Computed values

| compound | symmetry | case | functional | remark | result |
|---|---|---|---|---|---|
| ScAlPAs | R3m | biaxially strained by -1% in the (11-20) plane | MS-B86bl | - | energy relative to the unstrained cell 1.858 meV/atom; mean in-plane stress, positive in tension -1.152 GPa |
| Pt<sub>8</sub>NiPd | P4/m | biaxially strained by -1.6% in the (001) plane | HSE06 | doubtful | energy relative to the unstrained cell 7.001 meV/atom; mean in-plane stress, positive in tension -4.445 GPa |
| InGaTe<sub>3</sub> | Cmc2<sub>1</sub> | +4.5% [100] uniaxial strain | r2SCAN+rVV10 | - | energy relative to the unstrained cell 10.54 meV/atom; uniaxial stress, positive in tension 2.218 GPa |
| Fr<sub>2</sub>CdH<sub>4</sub> | I4/mmm | +1.8% shear deformation between [001] and [110] | PET-MAD-S 1.6+D3(BJ) (machine-learned potential) | doubtful: it relaxed to a cell whose proportions differ from the given one's by over 8% | energy relative to the unstrained cell 0.798 meV/atom; shear stress 0.584 GPa |